Calculated properties

Calculations on the Au2In2SnBi(11-20) surface in R3m (film 9.3 angstroms in thickness) with r2SCAN yield an average nearest-neighbor distance ⟨d_NN⟩ of 2.816 Å, a separation of the film's two opposite outermost atomic planes of 7.177 Å and a shortest interatomic distance of 2.736 Å.